Q: What does r²SCAN+rVV10 give for Sn (100)/SrF₂ (111)?
A: The interface spacing is 2.84 Å.

Task: estimate the r²SCAN+rVV10 result for Ni(001) on LaInO3(010) (orthorhombic perovskite structure).
Answer: interface spacing 1.59 Å

Task: estimate the r²SCAN+rVV10 result for Fe (110)/CaWO₄ (112).
Answer: interface spacing 1.36 Å

Q: What does r²SCAN+rVV10 give for Nb(110) on BeO(10−10) (wurtzite structure)?
A: The interface spacing is 2.37 Å.